Simulation summary

When the In₅As₃Se₃(221̄) surface (Cm, no. 8) is calculated with r2SCAN+rVV10, the surface energy σ is 0.7 J/m^2. We ran r²SCAN on a (101) slab of scandium ruthenium boride (ScRuB₂) (Pnma, no. 62) and found that its surface energy σ is 2.2 J/m^2. We ran r²SCAN on the (20-21) surface of Ti3SnN2 (P63/mmc) and found that its surface energy σ is 1.4 J/m^2. We ran r²SCAN on a (211) slab of lead selenide (PbSe₂) (Fd3̄m, no. 227) and found that its surface energy σ is 0.1 J/m^2. We ran r²SCAN on a (100) slab of Sc₃IrZn₂ intermetallic (Cmmm, no. 65) and found that its surface energy σ is 1.4 J/m^2. We ran r2SCAN+rVV10 on the (001) surface of Cu2MgSiSeS3 (Cm) (remark: may be polar) and found that its surface energy σ is 1.2 J/m^2. When a (201) slab of ytterbium nickel phosphide (YbNi₄P₂) (P4₂/mnm, no. 136) (non-spin-polarized) is calculated with r²SCAN, the surface energy σ is 1.7 J/m^2. We ran PBEsol on a (110) slab of ruthenium silicide (Ru₃Si₇) (Im3̄m, no. 229) and found that its surface energy σ is 1.7 J/m^2. When a (112̄0) slab of Sc₃Al intermetallic (P6₃/mmc, no. 194) is calculated with r²SCAN, the surface energy σ is 1.5 J/m^2. We ran r2SCAN+rVV10 on the elpasolite AgCs₂SbCl₆(311) surface (remark: perhaps lowered by a distortion) and found that its surface energy σ is 0.3 J/m^2. We ran r²SCAN on a (100) slab of PaSc₃Os₄ intermetallic (P4/mmm, no. 123) and found that its surface energy σ is 2.1 J/m^2. We ran r²SCAN on a (110) slab of luzonite (Cu₃AsS₄) and found that its surface energy σ is 0.4 J/m^2.